First-principles data

Cu$_8$In$_3$Sn (P3m1), neutral In monovacancy (VIn) (next to 12 Cu, 1 In and 3 Sn), periodic cell with 36 atoms by WC → density of states within about 0.4 eV of the Fermi level 0.287 states/eV per atom
Sn4Ge11Si (P3m1), neutral Ge vacancy (site 9 of 11), 48-atom cell by PBEsol (remark: doubtful: a label or description may not fit the structure that was computed) → density of states within about 0.4 eV of the Fermi level 0.180 states/eV per atom
Tl$_3$TiOF$_5$ (P1), Sb incorporated on the Ti sublattice (SbTi), 1 out of 4 by LDA → calculated widest gap near the Fermi level 1.528 eV, calculated gap between filled and empty levels 0.054 eV
PtCu8 (I4/mmm) by mBEEF (remark: doubtful: it includes the strain energy of another functional's geometry) → energy of formation -0.08 eV/atom